crystal, space group, system, method, remark, result
(100) Ac1 H1 O2 surface, No. 4, 8.5 Å thick film, rMGGAC, -, valence band maximum below the vacuum level 4.61 eV
Bi1 Sc2 Se1, No. 166, -, hybrid DFT (HSE06), -, density of states N(E) averaged over approximately EF ± 0.2 eV 0.406 states/eV per atom; ⟨vF⟩ 5.492 10⁵ m/s
Hf6 N8 Nb1 Zr1, No. 8, "neutral N vacancy (V(N)) (site 7 of 8), 48-atom supercell", HSE03, "doubtful: the cells may differ in a second way, such as a distortion that only some of them made, so their differences needn't come from the stated change", density of states N(E) averaged over approximately EF ± 0.4 eV 0.274 states/eV per atom
ordered In₀.₆₂₅Ga₀.₃₇₅Te₀.₂₅Se₀.₇₅, No. 156, -, r2SCAN+D3(BJ)-ATM, -, calculated max. energy gap near EF 0.412 eV; calculated ε(lowest unoccupied) − ε(highest occupied) 0.412 eV
Ag1 Cu2, No. 8, "neutral Ag vacancy (V(Ag)) (site 1 of 3), 36-atom supercell", DFT (r2SCAN), -, mean outward NN displacement Δr around the defect -0.052 angstrom; max. displacement of host atoms 0.157 angstrom
Ag3 S3 Se1 V1, No. 160, "neutral native Ag interstitial (Agᵢ), 32-atom supercell", DFT-PBEsol, -, net μ_spin per cell 1 μ_B; maximum spin magnetic moment on a single atom 0.291 μ_B
F2 O6 P2 Sn1, No. 147, -, DFT (r2SCAN), -, calculated VBM–CBM gap 5.46 eV
As1 C2 P1 Ti4, No. 187, "neutral C-on-As antisite defect (C(As)), 32-atom supercell", DFT (r2SCAN), -, mean outward NN displacement Δr around the defect -0.179 angstrom; max. displacement of host atoms 0.181 angstrom
Ba2 Cu1 Ge4 Pt3, No. 115, "neutral Ge-on-Pt antisite defect (Ge(Pt)) (5-fold site), relative to the pure elements, supercell of 30 atoms", DFT-PBEsol, -, ΔEf 0.75 eV
ordered Ge₀.₇₅Si₀.₂₅, No. 160, "In-on-Ge substitution (In(Ge)) (site 1 of 6), 1 out of 24", DFT-PBEsol, doubtful, net μ_spin per cell 0.301 μ_B; maximum spin magnetic moment on a single atom 0.025 μ_B
In2Al2PSb3, Cm, -, r2SCAN+D3(BJ)-ATM+SOC, -, reciprocal of the direction-averaged inverse hole effective mass 0.135 m₀
F4 O2 Rb2 Te1, No. 87, "Sr-on-Rb substitution (Sr(Rb)), 1 out of 8", DFT-PBEsol, -, ΔE_sub -1.47 eV
CrMoCN, P-3m1, -, hybrid DFT (HSE06), doubtful: it includes the strain energy of another functional's geometry, formation energy per atom 0.06 eV atom⁻¹
(110) chalcopyrite CuBSe₂ surface, -, 7.4 Å thick film, HISS, -, calculated VBM–CBM gap 2.65 eV
C2 Se1 Sn1 Ti4, No. 187, -, hybrid DFT (HSE06), -, calculated VBM–CBM gap 0.00 eV
Ge1 In1 Pd4 Pt1, No. 123, -, SCAN, -, calculated VBM–CBM gap 0.00 eV